First-principles data

crystal & symmetry & functional & result \\
\hline
La$_8$Ga$_2$Ti$_2$O$_{19}$ & Pm & r²SCAN & electrons per atom (filled shells, La 5d) 1.1; band centre from the valence band top (filled shells, La 5d) -2.22 eV; electrons per atom (filled shells, La 4f) 0.2; band centre from the valence band top (filled shells, La 4f) -1.24 eV; electrons per atom (filled shells, Ga 4s) 0.5; band centre from the valence band top (filled shells, Ga 4s) -5.16 eV \\
ZrFe5P3 & Pnma & r²SCAN & electrons per atom (filled shells, Zr 4d) 3.3; band centre from the Fermi level (filled shells, Zr 4d) -3.18 eV; electrons per atom (filled shells, Fe 3d) 6.9; band centre from the Fermi level (filled shells, Fe 3d) -2.65 eV; electrons per atom (filled shells, P 3p) 3.8; band centre from the Fermi level (filled shells, P 3p) -5.56 eV \\
raspite (PbWO4) & P21/c & r²SCAN & electrons per atom (filled shells, Pb 6s) 1.9; band centre from the valence band top (filled shells, Pb 6s) -5.28 eV; electrons per atom (filled shells, Pb 6p) 0.8; band centre from the valence band top (filled shells, Pb 6p) -3.58 eV; electrons per atom (filled shells, W 5d) 3.1; band centre from the valence band top (filled shells, W 5d) -4.58 eV \\
NiIrPt6 & I4/mmm & r²SCAN & electrons per atom (filled shells, Ni 3d) 8.6; band centre from the Fermi level (filled shells, Ni 3d) -2.38 eV; electrons per atom (filled shells, Ir 5d) 7.9; band centre from the Fermi level (filled shells, Ir 5d) -3.33 eV; electrons per atom (filled shells, Pt 5d) 8.9; band centre from the Fermi level (filled shells, Pt 5d) -3.59 eV \\
PuRuAsH$_2$ & Cmcm & r²SCAN & electrons per atom (filled shells, Pu 6d) 2.3; electrons per atom (filled shells, Pu 5f) 5.4; band centre from the Fermi level (filled shells, Pu 5f) -1.13 eV; electrons per atom (filled shells, Ru 4d) 7.3; band centre from the Fermi level (filled shells, Ru 4d) -2.88 eV; electrons per atom (filled shells, As 4s) 1.4 \\
La$_6$Au$_5$Ge & Immm & r²SCAN & electrons per atom (filled shells, La 5d) 2.2; band centre from the Fermi level (filled shells, La 5d) -2.43 eV; electrons per atom (filled shells, La 4f) 0.2; band centre from the Fermi level (filled shells, La 4f) -1.93 eV; electrons per atom (filled shells, Au 5d) 9.6; band centre from the Fermi level (filled shells, Au 5d) -4.87 eV \\
EuAgScS$_3$ & C2/m & r²SCAN & electrons per atom (filled shells, S 3p) 4.8; band centre from the Fermi level (filled shells, S 3p) -4.06 eV \\
CrNi7As2Te2 & I4/mmm & r²SCAN & electrons per atom (filled shells, Cr 3d) 5.1; band centre from the Fermi level (filled shells, Cr 3d) -2.26 eV; electrons per atom (filled shells, Ni 3d) 8.8; band centre from the Fermi level (filled shells, Ni 3d) -2.22 eV; electrons per atom (filled shells, As 4s) 1.7; band centre from the Fermi level (filled shells, As 4s) -11.55 eV \\
In2Sn2Te5 & C2/m & r²SCAN+rVV10 & electrons per atom (filled shells, In 5s) 1.2; band centre from the valence band top (filled shells, In 5s) -6.48 eV; electrons per atom (filled shells, In 5p) 1.7; electrons per atom (filled shells, Sn 5s) 1.8; band centre from the valence band top (filled shells, Sn 5s) -6.22 eV; electrons per atom (filled shells, Sn 5p) 2.0 \\
La$_4$Sb$_2$PN$_2$ & C2/m & r²SCAN+rVV10 & electrons per atom (filled shells, La 5d) 1.8; band centre from the Fermi level (filled shells, La 5d) -2.35 eV; electrons per atom (filled shells, La 4f) 0.2; band centre from the Fermi level (filled shells, La 4f) -1.36 eV; electrons per atom (filled shells, Sb 5s) 1.7; band centre from the Fermi level (filled shells, Sb 5s) -8.63 eV \\
Ag$_4$HfF$_{10}$ & I4/m & r²SCAN & electrons per atom (filled shells, Ag 4d) 9.6; band centre from the Fermi level (filled shells, Ag 4d) -1.78 eV; electrons per atom (filled shells, Hf 5d) 1.4; band centre from the Fermi level (filled shells, Hf 5d) -5.17 eV; electrons per atom (filled shells, F 2p) 5.6; band centre from the Fermi level (filled shells, F 2p) -4.03 eV \\
MnPt$_6$Ge & P4/mmm & r²SCAN & electrons per atom (filled shells, Mn 3d) 5.5; band centre from the Fermi level (filled shells, Mn 3d) -2.74 eV; electrons per atom (filled shells, Pt 5d) 9.0; band centre from the Fermi level (filled shells, Pt 5d) -3.47 eV; electrons per atom (filled shells, Ge 4s) 1.6; band centre from the Fermi level (filled shells, Ge 4s) -8.66 eV \\
SrAu$_4$Al$_8$Si & P4mm & r²SCAN & electrons per atom (filled shells, Au 5d) 9.5; band centre from the Fermi level (filled shells, Au 5d) -6.16 eV; electrons per atom (filled shells, Al 3p) 2.2; band centre from the Fermi level (filled shells, Al 3p) -3.84 eV; electrons per atom (filled shells, Si 3p) 3.4; band centre from the Fermi level (filled shells, Si 3p) -3.23 eV \\
La2MgMoO6 & P-1 & r²SCAN+U & electrons per atom (filled shells, La 5d) 1.2; band centre from the valence band top (filled shells, La 5d) -3.94 eV; electrons per atom (filled shells, La 4f) 0.2; band centre from the valence band top (filled shells, La 4f) -3.03 eV; electrons per atom (filled shells, Mo 4d) 3.7; band centre from the valence band top (filled shells, Mo 4d) -3.75 eV \\
La$_2$CrN$_3$ & Immm & r²SCAN & electrons per atom (filled shells, N 2p) 4.0; band centre from the Fermi level (filled shells, N 2p) -2.36 eV \\
Ti3Mn8In & Cm & r²SCAN & electrons per atom (filled shells, Ti 3d) 2.9; band centre from the Fermi level (filled shells, Ti 3d) -1.44 eV; electrons per atom (filled shells, Mn 3d) 5.7; band centre from the Fermi level (filled shells, Mn 3d) -2.85 eV; electrons per atom (filled shells, In 5s) 1.3; band centre from the Fermi level (filled shells, In 5s) -6.50 eV \\